We ran ωB97X-D3(BJ) on gaseous SiEtCl3⁻ (doublet, anion of: trichloro(ethyl)silane) and found that its minimum Hirshfeld spin population on any Cl atom is 0.05 and its highest Hirshfeld atomic spin density on any Cl atom is 0.17. We ran ωB97X-D3(BJ) on gaseous Ge(CH2SiMe3)Cl3⁻ (doublet, anion of: trichloro(trimethylsilylmethyl)germane) and found that its minimum Hirshfeld spin population on any Cl atom is 0.08 and its highest Hirshfeld atomic spin density on any Cl atom is 0.19. When gaseous TaMeCl4⁻ (doublet, anion of: tetrachloro(methyl)tantalum) is calculated with ωB97X-D3(BJ), the minimum Hirshfeld spin population on any Cl atom is 0.00 and the highest Hirshfeld atomic spin density on any Cl atom is 0.07. When gaseous WOCl4(SMe2)⁺ (doublet, in loosely held pieces, cation of: tetrachloro(dimethyl sulfide)oxotungsten) is calculated with ωB97X-D3(BJ) (remark: DFT may falsely share the charge between the ion's pieces), the minimum Hirshfeld spin population on any Cl atom is 0.00 and the highest Hirshfeld atomic spin density on any Cl atom is 0.16. When gaseous Sn(CH2SiMe3)Cl3⁻ (doublet, anion of: trichloro(trimethylsilylmethyl)tin) is calculated with ωB97X-D3(BJ), the minimum Hirshfeld spin population on any Cl atom is 0.06 and the highest Hirshfeld atomic spin density on any Cl atom is 0.17. When gaseous WFCl4 (name: tetrachlorofluorotungsten) is calculated with ωB97X-D3(BJ), the minimum Hirshfeld spin population on any Cl atom is 0.05 and the highest Hirshfeld atomic spin density on any Cl atom is 0.09. We ran ωB97X-D3(BJ) on gaseous Ti(tBu)Cl3⁻ (doublet, anion of: (tert-butyl)trichlorotitanium) and found that its minimum Hirshfeld spin population on any Cl atom is 0.02 and its highest Hirshfeld atomic spin density on any Cl atom is 0.03. We ran ωB97X-D3(BJ) on gaseous WHCl5⁺ (doublet, rearranged, cation of: pentachlorohydridotungsten) and found that its minimum Hirshfeld spin population on any Cl atom is 0.01 and its highest Hirshfeld atomic spin density on any Cl atom is 0.10. We ran ωB97X-D3(BJ) on gaseous CF2Cl2⁻ (doublet, much stretched, anion of: dichlorodifluoromethane) and found that its minimum Hirshfeld spin population on any Cl atom is 0.13 and its highest Hirshfeld atomic spin density on any Cl atom is 0.29. We ran ωB97X-D3(BJ) on gaseous IrOCl4 (name: tetrachlorooxoiridium) and found that its minimum Hirshfeld spin population on any Cl atom is -0.03 and its highest Hirshfeld atomic spin density on any Cl atom is 0.07. We ran ωB97X-D3(BJ) on gaseous Ti(SiH3)Cl3⁻ (doublet, anion of: trichloro(silyl)titanium) and found that its minimum Hirshfeld spin population on any Cl atom is 0.00 and its highest Hirshfeld atomic spin density on any Cl atom is 0.03. When gaseous ZrFCl3⁺ (doublet, cation of: trichlorofluorozirconium) is calculated with ωB97X-D3(BJ), the minimum Hirshfeld spin population on any Cl atom is 0.00 and the highest Hirshfeld atomic spin density on any Cl atom is 0.50. We ran ωB97X-D3(BJ) on gaseous MoFCl4⁻ (triplet, anion of: tetrachlorofluoromolybdenum) and found that its minimum Hirshfeld spin population on any Cl atom is 0.05 and its highest Hirshfeld atomic spin density on any Cl atom is 0.10. When gaseous MoH2Cl4⁻ (doublet, rearranged, anion of: tetrachlorodihydridomolybdenum) is calculated with ωB97X-D3(BJ), the minimum Hirshfeld spin population on any Cl atom is 0.01 and the highest Hirshfeld atomic spin density on any Cl atom is 0.06. When gaseous CFCl3⁺ (doublet, in loosely held pieces, cation of: trichlorofluoromethane) is calculated with ωB97X-D3(BJ), the minimum Hirshfeld spin population on any Cl atom is 0.00 and the highest Hirshfeld atomic spin density on any Cl atom is 1. When gaseous Ta(tBu)Cl4⁻ (doublet, anion of: (tert-butyl)tetrachlorotantalum) is calculated with ωB97X-D3(BJ), the minimum Hirshfeld spin population on any Cl atom is 0.00 and the highest Hirshfeld atomic spin density on any Cl atom is 0.07.